Relaxed structures from a DFT study of a free-standing (010) film of 5 cation layers cut from antipolar orthorhombic (Pbca) HfO2; indexed on a 10.0 × 5.2 × 5.0 Å cell, bare

They can include metastable forms, forms that only their symmetry keeps from distorting, and reference structures, such as a clean host or a free molecule. Many lattices were held, and may come from another functional. Learned potentials proposed many of the starting structures, and made any amorphous part.

A film (20 Hf and 40 O atoms), relaxed in r2SCAN+rVV10:
60
Lattice="5.0416 0 0 0 9.9764 0 0 0 26.6" pbc="T T F"
O 2.528 4.959 6.98
O 2.528 9.947 6.98
O 0.179 2.518 7.158
O 0.179 7.507 7.158
Hf 3.814 3.779 7.909
Hf 3.814 8.767 7.909
Hf 1.357 1.206 8.09
Hf 1.357 6.194 8.09
O 2.908 2.279 8.794
O 2.908 7.267 8.794
O 0.032 4.889 9.016
O 0.032 9.877 9.016
O 2.568 4.869 9.577
O 2.568 9.857 9.577
O 0.461 2.252 9.878
O 0.461 7.24 9.878
Hf 3.842 1.185 10.498
Hf 3.842 6.173 10.498
Hf 1.337 3.795 10.811
Hf 1.337 8.783 10.811
O 3.048 2.784 11.419
O 3.048 7.772 11.419
O 0.058 0.151 11.772
O 0.058 5.139 11.772
O 2.584 0.16 12.17
O 2.584 5.148 12.17
O 0.542 2.789 12.55
O 0.542 7.777 12.55
Hf 3.848 3.814 13.14
Hf 3.848 8.802 13.14
Hf 1.327 1.173 13.46
Hf 1.327 6.162 13.46
O 3.063 2.198 14.051
O 3.063 7.187 14.051
O 0.063 4.827 14.43
O 0.063 9.816 14.43
O 2.579 4.836 14.828
O 2.579 9.824 14.828
O 0.527 2.203 15.182
O 0.527 7.191 15.182
Hf 3.859 1.191 15.789
Hf 3.859 6.18 15.789
Hf 1.322 3.802 16.103
Hf 1.322 8.79 16.103
O 2.983 2.735 16.723
O 2.983 7.723 16.723
O 0.05 0.119 17.023
O 0.05 5.107 17.023
O 2.556 0.098 17.585
O 2.556 5.086 17.585
O 0.389 2.709 17.808
O 0.389 7.697 17.808
Hf 3.881 3.782 18.511
Hf 3.881 8.77 18.511
Hf 1.297 1.209 18.691
Hf 1.297 6.198 18.691
O 2.703 2.47 19.444
O 2.702 7.458 19.444
O 0.01 0.029 19.62
O 0.01 5.017 19.62
